Computed values

the loss of one H atom from adsorbed HCOOH to the Mo(110) surface, leaving COOH* and H*, at a CH2CHCH2 precoverage of 2.7 per nm² (simulation cell of 1.12 nm² in the surface plane) was studied in harmonic transition-state theory on optB88-vdW//rev-vdW-DF2 (remark: the same calculation in rev-vdW-DF2 missed its lab check on clean surfaces' barriers; any barrier to entering the layer is left out), where its log10 γ (reaction probability per gas-phase collision with the surface, no blocking by the layer, 300 °C) equals 0.0.